1. RbAl₂AsO₆ in P-31m, trigonal: r²SCAN+rVV10 E_f -2.50 eV atom⁻¹
2. Mg₇Al₂O₁₀ in C2/m, monoclinic: r²SCANh net spin moment 0.00 Bohr magnetons per atom